| Compound | Space group | Method | Density [g/cm³] |
|---|---|---|---|
| rhombohedral Sc$_2$Pd$_6$Al | R-3m, No. 166 | r2SCAN meta-GGA | 8.35 |